BEEF-vdW run on Co₂NiAl (space group P4/mmm, No. 123), at 12 GPa finished: volume = 10.9 Å³ per atom
hybrid DFT (HSE06) run on Cs₂TiSe₃ (space group Cmcm, No. 63), on the lattice of Cs2ZrSe3 finished: calculated smallest direct gap = 2.169 eV
hybrid DFT (HSE06) run on PtAlGe (space group F-43m) finished: elastic constant C44 = 41.41 GPa, Poisson's ratio (Hill average) = 0.387, longitudinal speed of sound in a polycrystal = 4.350 km/s, transverse speed of sound in a polycrystal = 1.867 km/s, elastic Debye temperature = 242.9 K
rVV10 run on Hf₂ZrRh (space group P4/mmm, No. 123), -0.8% uniaxial strain along [110] finished: density of states within about 0.2 eV of the Fermi level = 0.982 states/eV per atom, mean Fermi velocity = 3.338 10⁵ m/s, energy relative to the unstrained cell = 0.522 meV/atom, uniaxial stress, positive in tension = -0.999 GPa